rock-salt PbSe in Fm-3m, Na on Pb's site by r²SCAN+rVV10 -> r_min(Na–Se), charge state q = -1 3.04 Å, displacement of Na from the lattice site in charge state -1 0.01 Å